The reaction O-H* + SiMe3Cl → O-SiMe3* + HCl (first ligand exchange) on α-cristobalite SiO2(101) with 4.9 single silanols per nm² (1.63 nm² cell) was studied in ωB97M-V//r2SCAN+rVV10 with a CCSD(T) cluster correction (remark: r2SCAN+rVV10 missed its lab check on barriers), where its activation barrier from the adsorbed state equals 1.12 eV, its ETS − E(separated reactants) equals 0.56 eV, its energy barrier of the reverse surface reaction, from adsorbed products equals 1.13 eV and its overall energy barrier including desorption (largest rise from any state to a later one) equals 1.12 eV. An O atom (bonded to 1 In, 1 Ga and 1 Zn; 3.68 Å from the defect) at an O vacancy holding two H (charge +2; as one H on metal and a hydroxyl; the missing O was bonded to 2 Ga and 1 Zn; nearest metals Ga at 1.9 Å, Ga at 1.9 Å, Zn at 2.6 Å, In at 3.6 Å and Ga at 3.8 Å) in low-density amorphous InGaZnO4 (5.24 g/cm³) was studied in r2SCAN (remark: such values missed their lab check; a learned potential made the glass), where its C_Q(¹⁷O) equals 6.49 MHz and its electric-field-gradient (EFG) asymmetry η equals 0.72.